1. Ba3SnS5 in Pnma, (010) face: r²SCAN surface energy 0.3 J/m2
2. IrPS in Pca21, (010) surface: r²SCAN+rVV10 surface energy 1.4 J/m2
3. LaTmO2Te in I4mm, (105) face: r²SCAN (remark: may be polar) surface energy 0.8 J/m2
4. Zr2As in P4/nmm, (001) face: r²SCAN+rVV10 surface energy 0.8 J/m2